Q: What does r²SCAN+U with the gap of HSE06, with independent particles give for stoiberite (Cu5V2O10)?
A: The k (film, λ = 193 nm) is 1.03 and the film n at 193 nm is 2.21.

Task: estimate the r²SCAN+rVV10, with independent particles result for AlSnBi (space group I4mm).
Answer: k (film, λ = 193 nm) 2.19, film n at 193 nm 0.37 and layer thickness d (OD = 3, λ = 193 nm) 54 nm

Task: estimate the r²SCAN, with independent particles result for MgAu2Ga2 (space group #194).
Answer: k (film, λ = 193 nm) 1.57, film n at 193 nm 0.85 and layer thickness d (OD = 3, λ = 193 nm) 73 nm

Task: estimate the r²SCAN+rVV10, with independent particles result for Th4SiBi3 (space group #13).
Answer: k (film, λ = 193 nm) 2.51 and film n at 193 nm 1.09

Q: What does r²SCAN, with independent particles give for pyrite-type rhodium ditelluride?
A: The k (film, λ = 193 nm) is 1.34 and the film n at 193 nm is 1.76.

Q: What does r²SCAN, with independent particles give for copper diselenide (space group #205)?
A: The k (film, λ = 193 nm) is 2.15 and the film n at 193 nm is 2.43.

Task: estimate the r²SCAN, with independent particles result for CdBiSb (space group #1).
Answer: k (film, λ = 193 nm) 1.78 and film n at 193 nm 0.81

Q: What does r²SCAN, with independent particles give for Sr2IrZnGe6 (space group #99)?
A: The k (film, λ = 193 nm) is 2.25, the film n at 193 nm is 1.11 and the layer thickness d (OD = 3, λ = 193 nm) is 50 nm.

Q: What does r²SCAN with the gap of HSE06, with independent particles give for zinc-blende boron antimonide?
A: The k (film, λ = 193 nm) is 3.21, the film n at 193 nm is 2.26 and the layer thickness d (OD = 3, λ = 193 nm) is 32 nm.

Task: estimate the r²SCAN with the gap of HSE06, with independent particles result for BaBi2O6 (space group #162).
Answer: k (film, λ = 193 nm) 0.49 and film n at 193 nm 2.01

Task: estimate the r²SCAN+U with the gap of HSE06, with independent particles result for dehydrated dioptase (copper metasilicate).
Answer: k (film, λ = 193 nm) 0.28 and film n at 193 nm 1.61

Q: What does r²SCAN, with independent particles give for La3Mg4Si4 (space group #71)?
A: The k (film, λ = 193 nm) is 2.15, the film n at 193 nm is 1.08 and the layer thickness d (OD = 3, λ = 193 nm) is 52 nm.

Q: What does r²SCAN+rVV10 with the gap of HSE06, with independent particles give for cubic zinc telluride?
A: The k (film, λ = 193 nm) is 2.25 and the film n at 193 nm is 1.96.

Q: What does r²SCAN, with independent particles give for Li2IrIn8 (space group P4/mmm)?
A: The k (film, λ = 193 nm) is 1.84 and the film n at 193 nm is 0.66.

Task: estimate the r²SCAN+rVV10, with independent particles result for As4SeS2 (space group #166).
Answer: k (film, λ = 193 nm) 1.87 and film n at 193 nm 1.06

Q: What does r²SCAN+rVV10, with independent particles give for In5Bi3 (space group #140)?
A: The k (film, λ = 193 nm) is 1.90 and the film n at 193 nm is 0.39.